Computed values

At the HSE06+D3 level, CdInIO6 (#150) shows a calculated band gap of 2.53 eV.